First-principles data

Crystal  Space group  Theory  Remark  Energy of mixing from Al4CO4 and Al4CS4 in the Cmc21 structure [meV/atom]
orthorhombic Al4CS2O2  #36  DFT-r2SCAN  doubtful: the cell and its end members may not have kept one structure  115.4
monoclinic Al8C2S7O  #8  DFT-r2SCAN  doubtful: the cell and its end members may not have kept one structure  79.90
orthorhombic Al4CSO3  #36  DFT (LDA)  -  -33.94